Within r2SCAN, Cs4BaU3O12 (space group Im-3m) is found to have a ΔH_f of -3.0 eV atom⁻¹. Pt2SiSn (space group Pmmn) was studied in r2SCAN, where its ΔH_f equals -0.6 eV atom⁻¹. AuTeI (space group P21/c) was studied in vdW-DF-cx, where its ΔH_f equals 0.0 eV atom⁻¹. Within r2SCAN+U, O8V5 (space group P-1) is found to have a ΔH_f of -2.5 eV atom⁻¹. CrLiO4Tc (space group Cmc2_1) was studied in r2SCAN+U, where its ΔH_f equals -2.1 eV atom⁻¹. CoLi2O8W2 (space group P-1) was studied in r2SCAN, where its ΔH_f equals -2.2 eV atom⁻¹. Within r2SCAN, Cu3AuSc4O12 (space group Pm) is found to have a ΔH_f of -2.1 eV atom⁻¹. Within r2SCAN, F3Rb (space group R-3m) is found to have a ΔH_f of -1.5 eV atom⁻¹. Na3S2Se2Ta (space group Fmm2) was studied in r2SCAN+rVV10, where its ΔH_f equals -1.2 eV atom⁻¹. Within HSE06, Cs3S4Ta (space group P2_13) is found to have a ΔH_f of -1.4 eV atom⁻¹. Within r2SCAN, TiFeBe2Ge (space group I4/mmm) is found to have a ΔH_f of -0.3 eV atom⁻¹. LiMn2S6Sn (space group P-31m) was studied in r2SCAN, where its ΔH_f equals -0.8 eV atom⁻¹.